First-principles data

We ran PBE on the (11-20) facet of HfTiTaN₃ (hafnium titanium tantalum nitride) [#156] (6.1-Å-thick slab) (remark: doubtful: it includes the strain energy of another functional's geometry) and found that its γ_surf is 2.59 J/m^2. We ran rigid-ion Morse (force field) on Ba₃SrSn₄O₁₂ (barium strontium tin oxide) [#111] (remark: doubtful) and found that its Hill-averaged shear modulus GH is 91.87 GPa, its Hill-averaged Young's modulus is 229.9 GPa, its maximum zone-centre vibrational frequency of the computational cell is 833.8 1/cm, its isotropic Poisson ratio (VRH) is 0.251, its longitudinal sound speed in the polycrystalline material is 6.301 km s⁻¹ and its polycrystalline shear wave velocity is 3.631 km s⁻¹. We ran PBEsol on N₂OTi₂ [#36] and found that its static relative permittivity is 11.7. When ordered Sn₀.₅Ge₀.₅O₂ [#31] is calculated with LDA, the theoretical VBM–CBM gap is 1.27 eV. When ordered In₀.₅Ga₀.₅Te [#166] is calculated with r2SCAN, the a is 4.282 angstrom and the unit-cell edge length c is 20.98 angstrom. We ran r2SCAN on InGa₂AlP₄ (indium gallium aluminum phosphide) [#38] and found that its effective mass of electrons is 0.21 m0. We ran PBEsol on yttrium orthoscandate (YScO₃) [#148] and found that its mean electronic dielectric constant ε∞ is 4.518, its polarization-averaged long-wavelength refractive index is 2.126 and its refractive index difference ne − no is -0.072. We ran PBE on a neutral hydrogen interstitial in lithium bisulfide (LiHS) [#40] (48 atoms/cell) and found that its total spin moment per cell is 0.996 Bohr magnetons and its highest spin moment of any atom is 0.518 Bohr magnetons. We ran PBE on a sheet of TaS2 and found that its density of states N(E) averaged over approximately EF ± 0.4 eV is 0.422 states/eV per atom. When the (110) facet of Mn-Ni-Al compound MnNiAl₂ [#123] (5.9-Å-thick slab) is calculated with PBEsol (remark: doubtful: it includes the strain energy of another functional's geometry), the γ_surf is 2.07 J/m^2. When a neutral carbon vacancy defect in CGeSi₂ [#115] (32-atom supercell, -1% in-plane biaxial strain, (001)-oriented in the ordered crystal's frame) is calculated with PBE, the mean radial displacement of the defect's first coordination shell (positive outward) is -0.203 angstrom and the displacement d_max of the most displaced host atom is 0.331 angstrom. We ran HSE06@PBE on the (10-10) surface of 2H-SiC [P63mc] (5.4 Å film, hydrogen-capped) and found that its conduction band minimum below the vacuum level is 1.21 eV. We ran PBEsol+U on Cd₂GeO₈PbZn₂ [#25] (remark: doubtful: it includes the strain energy of another functional's geometry) and found that its mixing enthalpy with respect to Pmma CdZnPbO₄ and Pmma CdZnGeO₄ is 17.09 meV per atom. When the Fe-Co-Pd-Ni compound FeCo₃PdNi₃ [#99] is calculated with MACE-MPA-0 (machine-learned potential), the mean atomic volume is 11.7 Å3/atom. We ran PBE on Sn substituting for B in In2BAs3 [P3m1] (under +3% of biaxial strain in the (0001) plane (on the ordered crystal's own axes), 1 in 4) (remark: doubtful: the cells may differ in a second way, such as a distortion that only some of them made, so their differences needn't come from the stated change) and found that its unit-cell edge length c is 10.12 angstrom, its mean dopant–nearest-neighbour distance is 2.624 angstrom and its relative variation of the volume per atom is 1.211 %. When a neutral scandium vacancy defect in YSc₃B₈ (yttrium scandium boride) [#191] (24 atoms/cell) is calculated with PBEsol, the density of states N(E) averaged over approximately EF ± 0.4 eV is 0.279 states/eV per atom. When a neutral aluminum vacancy defect in ordered Ga₀.₅Al₀.₅N [#156] (36 atoms/cell) is calculated with PBE (remark: doubtful), the theoretical electronic gap between occupied and empty levels is 0.252 eV. When AlAsGa₂In₃N₅ [#156] is calculated with LDA (remark: doubtful: it includes the strain energy of another functional's geometry), the mixing enthalpy with respect to P3m1 In₃Ga₂AlAs₆ and P3m1 In₃Ga₂AlN₆ is 150.9 meV per atom. When Bi2LaFeO6 [R3] is calculated with r2SCAN (remark: doubtful), the hole conductivity effective mass (directional harmonic mean) is 1.801 m0. When a silicon atom occupying a phosphorus lattice site (site 4 of 5) in AsB₆P₅ [#8] (1 out of 15) is calculated with r2SCAN (remark: doubtful), the ΔE_sub is 1.80 eV. We ran LDA on an indium atom occupying a zinc lattice site in V-Zn compound VZn₃ [#221] (1 out of 24) and found that its ΔE_sub is 0.40 eV. When the (010) surface of ZrTiSi2 [Pmc21] (15.4 Å film) is calculated with PBEsol, the avg. NN distance rNN is 2.515 angstrom, the distance between the top and bottom atomic planes of the slab is 14.39 angstrom and the minimum atomic pair distance r_min is 2.376 angstrom. When MgIn₂Sb (magnesium indium antimonide) [#8] is calculated with PBEsol, the a is 9.522 angstrom, the b-axis length is 4.098 angstrom, the unit-cell edge length c is 5.493 angstrom, the mass per unit volume is 6.144 g/cc, the avg. NN distance rNN is 2.959 angstrom and the lattice angle β of the conventional cell is 108.7 degrees. When GeSiZr (010) [#43] (11.4-Å-thick slab) is calculated with LDA (remark: doubtful: it includes the strain energy of another functional's geometry), the γ_surf is 1.87 J/m^2. We ran LDA on a tin atom occupying an antimony lattice site in As₂Ga₄PSb [#82] (1 out of 4) (remark: doubtful) and found that its total spin moment per cell is 0.000 Bohr magnetons and its highest spin moment of any atom is 0.000 Bohr magnetons. We ran mBJ on BiInO3 [R32] and found that its theoretical widest gap in the density of states around EF is 2.961 eV and its theoretical electronic gap between occupied and empty levels is 2.961 eV. We ran SevenNet-l3i5 (machine-learned potential) on a neutral oxygen vacancy defect (6-fold site) in Sr₂RuNbO₆ (strontium ruthenium niobium oxide) [#87] (pure-element reservoirs, 30-atom supercell) and found that its formation enthalpy is 4.63 eV. When a (100) surface slab of Pd-Ni compound Pd₂Ni₃ (film thickness ~7 Å, {211}-oriented with respect to the parent cubic axes, Pt in place of the outermost Pd) is calculated with PW91, the theoretical VBM–CBM gap is 0.00 eV. When Rb₂NiO₂ (rubidium nickel oxide) [#139] is calculated with SevenNet-0+D3(BJ) (machine-learned potential), the C44 is 6.68 GPa, the isotropic Poisson ratio (VRH) is 0.306, the longitudinal sound speed in the polycrystalline material is 3.238 km s⁻¹, the polycrystalline shear wave velocity is 1.711 km s⁻¹ and the Debye temperature ΘD from the average sound velocity is 201.7 K. When ScInO3 [R3c] is calculated with PBEsol, the static relative permittivity is 16.2. When an ultrathin sheet of YLuCl₆ (yttrium lutetium chloride) [#5] (2L) is calculated with r2SCAN+D3(BJ)-ATM, the conduction band minimum below the vacuum level is 3.16 eV. We ran vdW-DF2 on the (010) facet of ditantalum pentoxide (Ta₂O₅) [#65] (19.7-Å-thick slab) and found that its γ_surf is 0.72 J/m^2.